When TaS2 (Fmm2) (on the lattice of TaSe2) is calculated with HSE12, the calculated band gap is 0.00 eV.